First-principles data

compound, space group, case, functional, remark, result
sapphire (aluminium oxide), -, "vacancy-yttrium pair (VO–YAl), total spin moment of 0 μB in the 0 charge state and 1 μB in the -1 charge state", DFT-HSE06, -, transition level above valence band (0/-1) 6.91 eV; transition level below conduction band (0/-1) 1.20 eV
W_i in a-C:H with 36 at.% H, -, "ensemble mean over amorphous models, lowest-energy site in each", DFT-r2SCAN, not checked against measurements; the glass is a bond-switching model; an electronic state is unsure; inside a band, transition level above valence band (+2/+1) -1.13 eV
ferroelectric LiTaO3, R3c, Ce on Li's site, DFT-HSE06, a less sure level; less sure for a partly filled d or f shell; the host's gap is unsure; not checked against measurements, transition level above valence band (+3/+2) 2.87 eV; transition level below conduction band (+3/+2) 2.55 eV
c-elemental silicon, -, "carbon-boron pair (C_i–B_Si), total spin moment of 0 μB in the +1 charge state and 1 μB in the 0 charge state", DFT-r2SCAN, one charge would lose its carrier to a band; this method missed its lab check, transition level above valence band (+1/0) -0.18 eV; transition level below conduction band (+1/0) 0.96 eV
Aurivillius-phase SBT, Cmc21, chromium in an interstitial position (Cr_i), r²SCAN with HSE06 band edges, a lower state may be missing; less sure for a partly filled d or f shell; a charge may not be stable; the host's gap is unsure, transition level above valence band (+4/+3) 2.24 eV; transition level below conduction band (+4/+3) 1.53 eV; transition level above valence band (+3/+2) 2.45 eV; transition level below conduction band (+3/+2) 1.31 eV
stibnite antimony(III) sulfide, -, "substitutional niobium on the antimony site (NbSb), substitutional on Wyckoff letter c (multiplicity 4), sulfur coordination number 5, mean neighbour distance 2.70 Å", r²SCAN+rVV10 with HSE06 band edges, less sure for a partly filled d or f shell, transition level above valence band (+2/+1) 1.09 eV; transition level below conduction band (+2/+1) 0.73 eV; transition level above valence band (+1/0) 1.33 eV; transition level below conduction band (+1/0) 0.49 eV; transition level above valence band (0/-2) 1.44 eV; transition level below conduction band (0/-2) 0.39 eV
cubic zinc telluride (ZnTe), F-43m, silver in an interstitial position (Ag_i), G0W0 from r²SCAN + r²SCAN+rVV10 relaxation energies, "a lower state may be missing; the guest may have taken a host atom's site; spin-orbit coupling matters here, and is left out; less sure for a partly filled d or f shell; not converged with the cell's size; not checked against measurements", transition level above valence band (+1/-1) 2.13 eV
monoclinic hafnium dioxide, -, "vacancy-vacancy pair (VO–VHf), O site type: 3 × Hf at mean 2.08 Å, spin polarization 1 μB at q = +1 and 0 μB at q = 0", DFT-r2SCAN, this method missed its lab check, transition level above valence band (+1/0) 0.61 eV; transition level below conduction band (+1/0) 3.98 eV
wurtzite BeO, P63mc, "vacancy of Be, net spin 2 μB at charge 0 and 1 μB at charge -1", DD-r²SCAN, -, transition level above valence band (0/-1) 2.96 eV; transition level below conduction band (0/-1) 8.75 eV
tetragonal ordered In0.5Al0.5P, P-4m2, substitutional rhodium on the indium site (RhIn), G0W0 from r²SCAN + r²SCAN relaxation energies, less sure for a partly filled d or f shell; not converged with the cell's size; not checked against measurements, transition level above valence band (0/-1) 1.35 eV
wurtzite gallium(III) nitride, -, "manganese-beryllium pair (MnGa–BeGa), lowest-energy configuration for each charge state", DFT-HSE06, not checked against measurements, transition level above valence band (+1/0) 0.98 eV; pressure coefficient of the transition level's height above the valence band (+1/0) -3 meV/GPa; pressure coefficient of the transition level's depth below the conduction band (+1/0) 41 meV/GPa
C-type yttrium(III) oxide, -, "nitrogen-calcium pair (NO–CaY), lowest-energy configuration for each charge state", DFT-HSE06, not checked against measurements, transition level above valence band (+2/+1) 2.05 eV; pressure coefficient of the transition level's height above the valence band (+2/+1) -28 meV/GPa; pressure coefficient of the transition level's depth below the conduction band (+2/+1) 57 meV/GPa
F adatom on freestanding monolayer 2H-WS2 under 4% biaxial tensile strain, -, -, dielectric-dependent range-separated hybrid r²SCAN, such values missed their lab check, transition level above valence band (+1/0) 0.72 eV; transition level below conduction band (+1/0) 1.18 eV; transition level relative to the vacuum level (+1/0) -5.44 eV; transition level above valence band (0/-1) 1.27 eV; transition level below conduction band (0/-1) 0.64 eV; transition level relative to the vacuum level (0/-1) -4.90 eV
alpha-gallia, -, substitutional selenium on the oxygen site (SeO), r²SCAN with HSE06 band edges, an unsure finite-size correction; the host's gap may be too narrow, transition level above valence band (+6/+5) 0.74 eV; transition level below conduction band (+6/+5) 3.90 eV; transition level above valence band (+5/+4) 1.39 eV; transition level below conduction band (+5/+4) 3.25 eV; transition level above valence band (+4/0) 2.08 eV; transition level below conduction band (+4/0) 2.56 eV
sphalerite-type cadmium(II) telluride, -, "substitutional fluorine on the tellurium site (FTe), total spin moment of 1 μB in the 0 charge state and 0 μB in the -1 charge state", DFT-HSE06, one charge is never the lowest (negative U); it has rearranged away from the named sites, transition level above valence band (0/-1) 0.97 eV; transition level below conduction band (0/-1) 0.54 eV
luzonite Ga0.75Al0.25As, -, "substitutional phosphorus on the gallium site (PGa), alloy with an ordered atomic arrangement", r²SCAN with HSE06 band edges, -, transition level above valence band (+2/+1) 0.62 eV; transition level below conduction band (+2/+1) 1.05 eV; transition level above valence band (+1/0) 0.99 eV; transition level below conduction band (+1/0) 0.68 eV
cubic ordered In0.75Al0.25As, P-43m, "substitutional palladium on the aluminum site (PdAl), alloy with an ordered atomic arrangement", DFT-HSE06, "spin-orbit coupling matters here, and is left out; less sure for a partly filled d or f shell", transition level above valence band (+1/0) 0.22 eV; transition level below conduction band (+1/0) 0.81 eV; transition level above valence band (0/-1) 0.61 eV; transition level below conduction band (0/-1) 0.43 eV
amorphous Si3N4 with one added V atom, -, "ensemble mean over amorphous models, lowest-energy site in each", PBEsol on r²SCAN geometries, not checked against measurements; a learned potential made the glass; the guest binds to a flaw of the glass in some cells; charge or spin leaves the guest in some cells; this method may prefer other sites; inside a band, transition level above valence band (+4/+3) -0.76 eV
bixbyite In2O3, Ia-3, "Mo on In's site next to interstitial H, on the In site with 6 O neighbours at a mean 2.19 Å, net spin 1 μB at charge +3 and 2 μB at charge +2", DFT-r2SCAN, the pair isn't bound at some charges; this method missed its lab check, transition level above valence band (+3/+2) 1.38 eV; transition level below conduction band (+3/+2) 0.29 eV
wurtzite aluminium nitride, P63mc, "carbon-beryllium pair (CN–BeAl), lowest-energy configuration for each charge state", DFT-HSE06, not checked against measurements, transition level above valence band (0/-1) 1.75 eV; pressure coefficient of the transition level's height above the valence band (0/-1) -3 meV/GPa; pressure coefficient of the transition level's depth below the conduction band (0/-1) 46 meV/GPa
monoclinic BiSbTe3, P2/m, "substitutional platinum on the bismuth site (PtBi), alloy with an ordered atomic arrangement", DD-RSH-CAM, "an unsure finite-size correction; spin-orbit coupling matters here, and is left out; less sure for a partly filled d or f shell; a charge may not be stable; this method missed its lab check", transition level above valence band (+1/0) 0.21 eV; transition level below conduction band (+1/0) 0.26 eV; transition level above valence band (0/-1) 0.22 eV; transition level below conduction band (0/-1) 0.25 eV
added Ir atom in a-Y2O3, -, "ensemble mean over amorphous models, lowest-energy site in each", PBEsol on r²SCAN geometries, not checked against measurements; a learned potential made the glass, transition level above valence band (+3/+2) 1.04 eV; transition level above valence band (+2/+1) 1.48 eV; transition level above valence band (+1/-1) 2.53 eV
3C-carborundum, F-43m, "substitutional fluorine on the carbon site (FC), total spin moment of 1 μB in the +2 charge state and 0 μB in the +1 charge state", DFT-r2SCAN, this method missed its lab check, transition level above valence band (+2/+1) 0.89 eV; transition level below conduction band (+2/+1) 0.83 eV
tetragonal perovskite barium titanium oxide, -, substitutional niobium on the barium site (NbBa), DFT-HSE06, the perfect host is probably unstable at 0 K; less sure for a partly filled d or f shell; the host's gap is unsure, transition level above valence band (+3/+2) 2.42 eV; transition level below conduction band (+3/+2) 0.93 eV; transition level above valence band (+2/+1) 3.28 eV; transition level below conduction band (+2/+1) 0.06 eV
Hf on N's site in free-standing monolayer h-BN, -, -, r²SCAN+rVV10 + SOC, the same atoms are lower as another defect; such values missed their lab check, transition level above valence band (+1/0) 0.89 eV; transition level relative to the vacuum level (+1/0) -5.15 eV; transition level above valence band (0/-1) 3.46 eV; transition level relative to the vacuum level (0/-1) -2.58 eV
monoclinic zirconium oxide, -, "substitutional arsenic on the oxygen site (AsO), 3-fold Zr-coordinated O site, mean distance 2.09 Å, total magnetic moment 1 μB for q = +6 and 0 μB for q = +5, metastable configuration for q = +6", HISS, it has rearranged away from the named sites; one charge is never the lowest (negative U); an unsure charge correction; the host itself traps this carrier about as well; this method missed its lab check, transition level above valence band (+6/+5) 0.44 eV; transition level below conduction band (+6/+5) 5.69 eV
beta-trisilicon tetranitride, -, "hydrogen-aluminum pair (H_i–Al_Si), total spin moment of 0 μB in the 0 charge state and 1 μB in the -1 charge state, with a metastable structure in the 0 charge state", DFT-HSE06, one charge is never the lowest (negative U), transition level above valence band (0/-1) 4.61 eV; transition level below conduction band (0/-1) 1.16 eV
Zn on Sn's site beside a vacancy of S in free-standing monolayer 1T-SnS2, -, -, rev-vdW-DF2, one charge is never the lowest in HSE06 (negative U); such values missed their lab check, transition level above valence band (+1/0) 0.06 eV; transition level below conduction band (+1/0) 1.43 eV; transition level relative to the vacuum level (+1/0) -6.89 eV
added Sn atom in a-ZrO2, -, "ensemble mean over amorphous models, lowest-energy site in each", DD-PBE0 on r²SCAN geometries, not checked against measurements; a learned potential made the glass, transition level above valence band (+4/+2) 3.21 eV; transition level above valence band (+2/0) 4.31 eV
B4 zinc(II) oxide, -, "sulfur-sulfur pair (SO–SO), lowest-energy configuration for each charge state", DFT-HSE06, the pair may not be bound; not checked against measurements, transition level above valence band (+2/0) 0.58 eV; pressure coefficient of the transition level's height above the valence band (+2/0) -15 meV/GPa; pressure coefficient of the transition level's depth below the conduction band (+2/0) 31 meV/GPa
zincblende gallium(III) phosphide, -, arsenic in an interstitial position (As_i), r²SCAN with HSE06 band edges, a lower state may be missing; the guest may have taken a host atom's site, transition level above valence band (+1/0) 0.60 eV; transition level below conduction band (+1/0) 1.66 eV
zinc-blende InP, F-43m, "Ru on In's site, in its lowest form at each charge", DD-r²SCAN, the spin is unsure, transition level above valence band (0/-1) 1.31 eV; pressure coefficient of the transition level's height above the valence band (0/-1) 10 meV/GPa; pressure coefficient of the transition level's depth below the conduction band (0/-1) 78 meV/GPa